Calculated properties

Crystal, Space group, Functional, Shear modulus G [GPa], Young's modulus [GPa]
K2WO4, #139, r²SCAN, 51, 129
Cu3BeS4, #121, r²SCAN, 29, 79